zinc(II) oxide (space group I4cm), -4.5% (110) biaxial strain, out-of-plane dimension fixed; r2SCAN meta-GGA; mean nearest-neighbor separation 1.848 Å; minimum first-shell distance around O 1.837 Å; longest O bond length in the first coordination shell 1.966 Å
LiLuOS (space group P4/nmm), in the unit cell of LiLaOS; r2SCAN meta-GGA; mean nearest-neighbor separation 2.389 Å; Lu-site bond length averaged over the 4 nearest neighbours 2.249 Å